First-principles data

A surface Zn atom (bonded to 3 O, and to O of the adsorbate; 1.2 Å below the adsorbate-free surface's top heavy atom) beside the adsorbed product of the step O-Sn(OMe)3* + H2O → O-Sn(OH)(OMe)2* + MeOH (earlier: Sn(OMe)4 monomer binds at O-H and loses OMe as MeOH) on hydroxylated wurtzite ZnO(0001), with 5.6 bridging OH per nm² (coverage 0.92 per nm²) was studied in r²SCAN ΔSCF on r²SCAN+rVV10 geometries (remark: its lab check passed, but had no case like this; the slab has an unscreened polarization field; the slab's own field lowers the top's lines by roughly 0.2 eV against the substrate's; the product may have lower forms), where its ΔBE(Zn 2p3/2) vs. the substrate peak equals 0.31 eV and its Zn 2p3/2 initial-state shift vs. the substrate line equals 0.11 eV.